{"compound": "triclinic UBa2Na2O2S4", "space_group": "P-1", "method": "r2SCAN", "rms displacement of S along the a axis at 298 K [angstrom]": 0.140, "root-mean-square displacement of sulfur atoms along b at 298 K [angstrom]": 0.117, "root-mean-square displacement of sulfur along the c axis at 298 K [angstrom]": 0.116}
{"compound": "triclinic C16H10CdN6S2", "space_group": "P-1", "method": "r2SCAN+rVV10", "rms displacement of N along the a axis at 298 K [angstrom]": 0.142, "root-mean-square displacement of nitrogen atoms along b at 298 K [angstrom]": 0.180, "root-mean-square displacement of nitrogen along the c axis at 298 K [angstrom]": 0.147, "rms displacement of H along the a axis at 298 K [angstrom]": 0.201, "root-mean-square displacement of hydrogen atoms along b at 298 K [angstrom]": 0.243, "root-mean-square displacement of hydrogen along the c axis at 298 K [angstrom]": 0.168}
{"compound": "trigonal rubidium sodium rhodium chloride (Rb2NaRhCl6)", "space_group": "P-3m1", "method": "r2SCAN+rVV10", "root-mean-square displacement of rubidium along the c axis at 298 K [angstrom]": 0.210, "rms thermal displacement of Rb atoms normal to the c axis at 298 K [angstrom]": 0.163, "root-mean-square displacement of sodium along the c axis at 298 K [angstrom]": 0.158, "rms thermal displacement of Na atoms normal to the c axis at 298 K [angstrom]": 0.169, "root-mean-square displacement of rhodium along the c axis at 298 K [angstrom]": 0.158, "rms thermal displacement of Rh atoms normal to the c axis at 298 K [angstrom]": 0.113}
{"compound": "monoclinic AlPSe", "space_group": "C2/m", "method": "r2SCAN+rVV10", "rms displacement of Se along the a axis at 298 K [angstrom]": 0.138, "root-mean-square displacement of selenium atoms along b at 298 K [angstrom]": 0.097, "root-mean-square displacement of selenium along the c axis at 298 K [angstrom]": 0.143}
{"compound": "orthorhombic strontium tin sulfide (SrSnS3)", "space_group": "Pnma", "method": "r2SCAN", "rms displacement of S along the a axis at 298 K [angstrom]": 0.097, "root-mean-square displacement of sulfur atoms along b at 298 K [angstrom]": 0.091, "root-mean-square displacement of sulfur along the c axis at 298 K [angstrom]": 0.093}
{"compound": "orthorhombic copper selenophosphate", "space_group": "Pmn21", "method": "r2SCAN", "rms displacement of Se along the a axis at 298 K [angstrom]": 0.100, "root-mean-square displacement of selenium atoms along b at 298 K [angstrom]": 0.099, "root-mean-square displacement of selenium along the c axis at 298 K [angstrom]": 0.094}
{"compound": "orthorhombic cesium neodymium mercury selenide (CsNdHgSe3)", "space_group": "Cmcm", "method": "r2SCAN+rVV10", "rms displacement of Cs along the a axis at 298 K [angstrom]": 0.144, "root-mean-square displacement of cesium atoms along b at 298 K [angstrom]": 0.134, "root-mean-square displacement of cesium along the c axis at 298 K [angstrom]": 0.187, "rms displacement of Nd along the a axis at 298 K [angstrom]": 0.096, "root-mean-square displacement of neodymium atoms along b at 298 K [angstrom]": 0.131, "root-mean-square displacement of neodymium along the c axis at 298 K [angstrom]": 0.101}
{"compound": "double perovskite RuTmSr2O6", "method": "r2SCAN", "rms displacement of Ru along the a axis at 298 K [angstrom]": 0.052, "root-mean-square displacement of ruthenium atoms along b at 298 K [angstrom]": 0.052, "root-mean-square displacement of ruthenium along the c axis at 298 K [angstrom]": 0.053, "rms displacement of O along the a axis at 298 K [angstrom]": 0.086, "root-mean-square displacement of oxygen atoms along b at 298 K [angstrom]": 0.091, "root-mean-square displacement of oxygen along the c axis at 298 K [angstrom]": 0.088}
{"compound": "fluoro-tremolite Mg5Ca2Si8O22F2", "method": "r2SCAN", "rms displacement of F along the a axis at 298 K [angstrom]": 0.086, "root-mean-square displacement of fluorine atoms along b at 298 K [angstrom]": 0.084, "root-mean-square displacement of fluorine along the c axis at 298 K [angstrom]": 0.083}
{"compound": "orthorhombic barium zincate", "space_group": "Cmcm", "method": "r2SCAN", "rms displacement of O along the a axis at 298 K [angstrom]": 0.090, "root-mean-square displacement of oxygen atoms along b at 298 K [angstrom]": 0.091, "root-mean-square displacement of oxygen along the c axis at 298 K [angstrom]": 0.107}
{"compound": "hexagonal lanthanum palladium phosphide (LaPdP)", "space_group": "P63/mmc", "method": "r2SCAN", "root-mean-square displacement of lanthanum along the c axis at 298 K [angstrom]": 0.079, "rms thermal displacement of La atoms normal to the c axis at 298 K [angstrom]": 0.083, "root-mean-square displacement of palladium along the c axis at 298 K [angstrom]": 0.099, "rms thermal displacement of Pd atoms normal to the c axis at 298 K [angstrom]": 0.084, "root-mean-square displacement of phosphorus along the c axis at 298 K [angstrom]": 0.113, "rms thermal displacement of P atoms normal to the c axis at 298 K [angstrom]": 0.077}
{"compound": "HTB-FeF3", "space_group": "Cmcm", "method": "r2SCAN+U", "rms displacement of Fe along the a axis at 298 K [angstrom]": 0.081, "root-mean-square displacement of iron atoms along b at 298 K [angstrom]": 0.082, "root-mean-square displacement of iron along the c axis at 298 K [angstrom]": 0.079, "rms displacement of F along the a axis at 298 K [angstrom]": 0.119, "root-mean-square displacement of fluorine atoms along b at 298 K [angstrom]": 0.117, "root-mean-square displacement of fluorine along the c axis at 298 K [angstrom]": 0.120}